compound & space group & system & functional & result & observed \\
\hline
SiSn & Cm & Ga substituting for Sn (next to 4 Si), 6.25% Ga & DFT (PBEsol) & density of states within about 0.4 eV of the Fermi energy 0.127 states/eV per atom & - \\
Zr₂Cu₃AgSi₄ (zirconium copper silver silicide) & C222, #21 & - & DFT (r2SCAN) & mean interatomic distance between silver and its 8 nearest neighbouring atoms 2.567 Å & - \\
antiperovskite Fe₃PtN & - & - & DFT (LDA) & magnetization M 1.61 Bohr magnetons per atom & saturation moment per atom 1.58 μB (fcc) \\
Au-In-Sn compound Au₄In₅Sn₃ & R3m, #160 & Cd atom occupying an In lattice site (site 1 of 5), x_Cd = 6.67% & DFT (r2SCAN) & density of states within about 0.4 eV of the Fermi energy 0.342 states/eV per atom & - \\
ordered Sc₂In₀.₅Ga₀.₅ & Amm2, #38 & - & DFT (r2SCAN) & volume per atom 21.7 Å³/atom & - \\
Ir-Rh-In compound IrRh₂In₃ & - & slab cut parallel to the (010) plane, ~13 Å thick ({110} of the parent cubic lattice), outermost In replaced by Zn & DFT (PBEsol) & mean NN distance 2.688 Å; height difference Δz between the highest and lowest atoms 10.73 Å; separation between a replacement atom and the closest atom in the rest of the thin film 2.667 Å & - \\
InAl₃N₂As₂ & P3m1, #156 & (11-20) face, 7.3 Å thick layer & HSE12s & calculated bandgap 1.25 eV & - \\
Hf₄SiC₂ & P2₁/m, #11 & neutral vacant Hf site (3-fold site), 28 atoms per supercell, pure elements as reference & DFT (PBEsol) & formation energy 5.05 eV & - \\
Ta₂Si (tantalum silicide) & I4/mcm, #140 & Pb atom occupying a Si lattice site, 1/8 substitution & HSE12 & density of states within about 0.4 eV of the Fermi energy 0.397 states/eV per atom & - \\
Hg3Zn5Te8 & Cm & neutral Hg vacancy (site 2 of 2), 32-atom cell & DFT (PBEsol) & calculated widest band gap in the vicinity of the Fermi level 0.413 eV; calculated E_LUMO − E_HOMO 0.000 eV & - \\
Hf₃Si₃N₈ & C2, #5 & - & HSE06@PBE & calculated widest band gap in the vicinity of the Fermi level 3.066 eV; calculated E_LUMO − E_HOMO 3.066 eV & - \\
CdHgTe2 & P3m1 & - & r2SCAN+D3(BJ)-ATM & calculated widest band gap in the vicinity of the Fermi level 0.226 eV; calculated E_LUMO − E_HOMO 0.226 eV & - \\
Mo-Ir compound MoIr & - & slab cut parallel to the (110) plane, ~10 Å thick ({100} of the parent cubic lattice), outermost Ir replaced by Cu & HSEsol & density of states within about 0.2 eV of the Fermi energy 0.608 states/eV per atom & - \\
Ba₂AgSi (barium silver silicide) & R3m, #160 & - & DFT (PBEsol) & second-order elastic constant C13 3.32 GPa; second-order elastic constant C33 21.11 GPa; second-order elastic constant C44 1.67 GPa; Poisson's ratio (Hill) 0.288 & - \\
ScCoH₃ (scandium cobalt hydride) & Cmcm, #63 & (1 0 0) face, 3.4 Å thick layer & PBEsol+SOC & ionisation energy 2.94 eV & - \\
CsCaInBr₆ (cesium calcium indium bromide) & P312, #149 & (11-20) face, 3.6 Å thick layer & DFT (r2SCAN) & electron affinity χ 3.41 eV & - \\